crystal  space group  method  remark  magnetic moment per atom [Bohr magnetons per atom]  experiment
In2Po2Se  Cc  r2SCAN+rVV10  -  0.00  -
Fe3O4  Pm  r2SCAN+U  -  0.00  Fe3O4 (inverse spinel, Fd-3m): saturation moment per atom 0.586 μB (low temperature)
BaIn2As2  P63/mmc  r2SCAN+rVV10  -  0.00  -
K2Y4Cu4Se9  C2/m  r2SCAN  -  0.00  -
ScMnBi2  P-3m1  r2SCAN  -  1.02  -
Cs2CuSb  C2/m  r2SCAN  -  0.00  -
Dy2AlGe2  P4/mbm  r2SCAN  4f moments left out  0.00  -
K3O(OH)  R3c  r2SCAN  -  0.00  -
CsFeNiAs2  Pmma  r2SCAN  -  0.00  -
Ni2Ru(CN)6  P-31m  r2SCAN  -  0.00  -
MgHfPt2Bi2  I-42d  r2SCAN  -  0.00  -
Na3LaSb2  Amm2  r2SCAN+rVV10  -  0.00  -
AlNbCl8  Cmcm  r2SCAN+D4  -  0.00  -
LaGa2  P6/mmm  PBEsol  -  0.00  -
AcTe2S  Cmcm  optB86b-vdW  -  0.00  -
InVO3  R3c  r2SCAN+U  -  0.40  -
Mn6PdBi6  P-62m  r2SCAN  -  1.84  -
Ca2PN3  Cmce  r2SCAN+rVV10  -  0.00  -
TiV  Pm-3m  PBE  -  0.00  -
OsS2  Pnnm  PBE  -  0.00  -
ScNiAs  Pnma  r2SCAN  -  0.00  -
Rb2LaS2  R-3m  r2SCAN+rVV10  -  0.00  -
Na2FeO3  P-1  r2SCAN  -  0.00  -
Li2S  Pnma  r2SCANh  -  0.00  -
Sc5Tl3  P63/mcm  PBE  -  0.00  -
CaGa3N3  P3m1  r2SCAN  -  0.00  -
TiSi2O6  P43212  r2SCANh  -  0.00  -
Na2GdO2(O2)  Pmmm  r2SCAN  the magnetic order is undecided  0.86  -
BaSrIrH5  P4/nmm  r2SCAN  -  0.00  -
K3RuO4  I-42m  r2SCAN  -  0.00  -
LiB3O5  Amm2  r2SCANh  -  0.00  -
infinite-layer SrFeO2  P4/mmm  r2SCAN+U+rVV10  -  0.00  -